{"compound": "CoB", "space_group": "I4_1/amd", "system": "(110)-oriented surface, 5.2 Å film", "method": "GGA-PBEsol", "work function φ [eV]": 5.39}
{"compound": "V8AlGe2", "space_group": "C2/m", "system": "(110)-oriented surface, 7.9 Å film", "method": "r²SCAN", "work function φ [eV]": 3.92}
{"compound": "Ba2HfTe4", "space_group": "P2_1/m", "system": "vanadium-for-Hf substitution, 1 in 4", "method": "LDA", "remark": "doubtful: it includes the strain energy of another functional's geometry", "substitution energy E_sub [eV]": 1.78}
{"compound": "MoInO4", "space_group": "P21/c", "system": "(001) surface, 3.6 Å film", "method": "PBEsol+SOC", "maximum local spin moment [Bohr magnetons]": 0.724, "largest magnitude of the atomic orbital moment μ_L [Bohr magnetons]": 0.022}
{"compound": "GaAlSb2", "space_group": "Pca2_1", "system": "(100)-oriented surface, 15.0 Å film", "method": "HSEsol", "electron affinity [eV]": 4.21}
{"compound": "Mg5Rh6Te", "space_group": "Cmmm", "system": "(010)-oriented surface, 19.7 Å film", "method": "BEEF-vdW", "work function φ [eV]": 4.35}
{"compound": "Hf6InAl", "space_group": "P4/mmm", "system": "neutral Hf vacancy (next to 8 Hf and 4 In), 32-atom cell, from the pure elements", "method": "r²SCAN", "E_form [eV]": 2.08}
{"compound": "Sr2MgPd3Ge4", "space_group": "C222", "system": "Ba substituting for Sr, 1 in 6", "method": "HSE", "substitution energy E_sub [eV]": 0.15}
{"compound": "MoReS2Te2", "space_group": "Imm2", "system": "(110) surface, 10.0 Å film", "method": "r²SCAN", "VBM depth below vacuum [eV]": 4.65}
{"compound": "RhCu5Al6", "space_group": "Cmmm", "system": "(010) surface, 18.9 Å film", "method": "GGA-PBEsol", "specific surface energy [J/m²]": 1.26}
{"compound": "IrRh4Al5", "space_group": "P4/mmm", "system": "(110)-oriented surface, 8.4 Å film", "method": "GGA-PBEsol", "specific surface energy [J/m²]": 2.12}
{"compound": "Y3NbO7", "space_group": "C222_1", "method": "MACE-MPA-0+D3(BJ) (machine-learned potential)", "bulk modulus B [GPa]": 141}